[vdW-DF3-opt2] Pb3Si5 [I-42m, no. 121]: near-Fermi-level density of states (DOS, window half-width ≈ 0.2 eV) = 0.054 states/eV per atom
[LDA] Zn4Cu2Ga [I4/mmm, no. 139], same cell size and shape as Au4Cu2Ga: near-Fermi-level density of states (DOS, window half-width ≈ 0.2 eV) = 0.310 states/eV per atom
[HISS] Rh2PdAl [P4/mmm], on the lattice of Rh2CuAl: near-Fermi-level density of states (DOS, window half-width ≈ 0.2 eV) = 0.533 states/eV per atom, Fermi-surface average of vF = 4.721 10⁵ m/s
[r²SCAN+rVV10] Ti2GaN [R-3m, no. 166], shear strain of +1.5% between the [1-100] and [0001] directions: near-Fermi-level density of states (DOS, window half-width ≈ 0.2 eV) = 0.397 states/eV per atom, Fermi-surface average of vF = 3.615 10⁵ m/s, E(ε) − E(0) = 0.957 meV per atom, shear component of the stress tensor = 1.617 GPa
[WC] WMn2Pt [P4/mmm, no. 123], uniaxial strain ε = +0.8% along [110]: near-Fermi-level density of states (DOS, window half-width ≈ 0.2 eV) = 0.798 states/eV per atom, Fermi-surface average of vF = 3.738 10⁵ m/s, spin polarization near EF = -37.28 %, largest on-site spin moment = 1.281 μB
[SCAN] Ti3C2N [I4/mmm, no. 139], same cell size and shape as Zr3C2N: near-Fermi-level density of states (DOS, window half-width ≈ 0.2 eV) = 0.348 states/eV per atom
[HISS] PdAuAgIn [I-4m2, no. 119]: near-Fermi-level density of states (DOS, window half-width ≈ 0.2 eV) = 0.282 states/eV per atom, Fermi-surface average of vF = 13.04 10⁵ m/s
[optB88-vdW] Ta2NbRu2Cu [P4mm]: near-Fermi-level density of states (DOS, window half-width ≈ 0.2 eV) = 0.775 states/eV per atom
[OFR2] TaNi5 [P-62m, no. 189], uniaxial strain ε = -4.5% along [0001] (remark: doubtful: the average over energy may be far from the value at the Fermi level itself, and can even change the other way): near-Fermi-level density of states (DOS, window half-width ≈ 0.2 eV) = 0.747 states/eV per atom
[r2SCAN] NbWCN [Amm2, no. 38]: near-Fermi-level density of states (DOS, window half-width ≈ 0.2 eV) = 0.110 states/eV per atom
[HSE06] Mo2Co [I4/mcm, no. 140]: near-Fermi-level density of states (DOS, window half-width ≈ 0.2 eV) = 0.731 states/eV per atom, modulus of rigidity (Hill average) = 122.8 GPa, Young's modulus (Voigt–Reuss–Hill average) = 323.4 GPa, elastic stiffness coefficient c11 = 471.4 GPa, elastic stiffness coefficient c12 = 237.5 GPa, elastic stiffness coefficient c13 = 191.4 GPa
[LDA] Hf3Al2B4 [R32, no. 155], uniaxial strain ε = -0.8% along [1-100]: near-Fermi-level density of states (DOS, window half-width ≈ 0.2 eV) = 0.126 states/eV per atom, E(ε) − E(0) = 0.727 meV per atom, σ (uniaxial, tension positive) = -2.437 GPa
[r2SCAN] ScHf2Cu3 [P4/mmm, no. 123], same cell size and shape as ScHf2Rh3: near-Fermi-level density of states (DOS, window half-width ≈ 0.2 eV) = 1.060 states/eV per atom, free-carrier plasma energy averaged over all directions = 4.377 eV, Drude ħω_p (ab-plane component) = 4.447 eV, c-axis unscreened plasma energy = 4.235 eV, orientation-averaged ρλ product = 9.348 10⁻¹⁶ Ω m², basal-plane ρλ = 8.721 10⁻¹⁶ Ω m²
[WC] Ga4AlN2As3 [R3m, no. 160]: near-Fermi-level density of states (DOS, window half-width ≈ 0.2 eV) = 0.063 states/eV per atom
[SCAN] NiAs-type AlAs, uniaxial strain ε = -1% along [0001]: near-Fermi-level density of states (DOS, window half-width ≈ 0.2 eV) = 0.137 states/eV per atom, E(ε) − E(0) = 0.559 meV per atom, σ (uniaxial, tension positive) = -1.589 GPa
[HSE06] Ti3Pt4 [I4/mmm, no. 139], uniaxial strain ε = +1.6% along [100]: near-Fermi-level density of states (DOS, window half-width ≈ 0.2 eV) = 0.492 states/eV per atom, E(ε) − E(0) = 1.495 meV per atom, σ (uniaxial, tension positive) = 1.835 GPa